Simulation summary

amorphous InGaZnO4 (cooled at 3 K/ps), Ga atom (bonded to 5 O at 1.87 to 2.13 Å) (the higher in coupling of 2 such), defect-free, quenched sample 3 by LAK on r²SCAN geometries (remark: such values missed their lab check; a learned potential made the glass) -> quadrupole coupling C_Q of ⁷¹Ga -15.1 MHz